Within DFT-PBEsol, Al3Zn (C2/m, #12) is found to have a calculated band gap of 0.00 eV.

Within r2SCAN+rVV10, NiRu2 (C2/c, #15) is found to have a volume of 12.4 Å³ per atom.

AlGa3N3Sb (P3m1, #156) was studied in PET-OMat-S (machine-learned potential), where its formation energy equals -0.29 eV per atom.

LiNa3K2Cs2Te4 (Fmm2, #42) was studied in DFT-PBEsol, where its longitudinal speed of sound in a polycrystal equals 2.784 km/s, its transverse speed of sound in a polycrystal equals 1.494 km/s and its elastic Debye temperature equals 150.7 K.

Within DFT-PBEsol, Rh2Sb (Fm-3m, #225) is found to have a density of states within about 0.2 eV of the Fermi level of 0.407 states/eV per atom and a mean Fermi velocity of 7.221 10⁵ m/s.

NbTaAsP (Imm2, #44) was studied in DFT-PBEsol, where its density of states within about 0.2 eV of the Fermi level equals 0.146 states/eV per atom, its shear modulus (Hill average) equals 111.4 GPa, its Young's modulus (Hill average) equals 281.3 GPa, its resistivity times mean free path, ρλ (mean over directions) equals 96.42 10⁻¹⁶ Ω m², its Poisson's ratio (Hill average) equals 0.263 and its longitudinal speed of sound in a polycrystal equals 5.975 km/s.

Within SOGGA, Ag4Pd2Ba (I4/mmm, #139) is found to have a lowest optical phonon at the zone centre (negative if imaginary) of 68.52 cm⁻¹.

Within DFT-PBEsol, GeCO2Cl (C2/m, #12) (with the lattice vectors of PbCO2Cl) is found to have a static dielectric constant of 8.0.

Sb3AlNAs3 (Cm, #8) (-1.5% equibiaxial strain in (001)) was studied in DFT-PBEsol, where its lattice constant a equals 15.03 Å, its lattice constant b equals 3.809 Å, its lattice constant c equals 6.573 Å, its density equals 5.570 g/cm³, its mean distance to the nearest neighbour equals 2.343 Å and its shortest distance from Al to its first shell of neighbours equals 1.856 Å.

Within MS1, yttrium orthoaluminate (YAlO3) (R32, #155) is found to have an electron effective mass of 0.52 electron masses.

Within r2SCAN+D3(BJ), Ga2AgLiSe4 (I-4, #82) is found to have a volume of 23.6 Å³ per atom.

Al3In4Sb3As4 (R3m, #160) was studied in DFT (r2SCAN) (remark: without LO-TO splitting), where its highest zone-center phonon equals 358 cm⁻¹.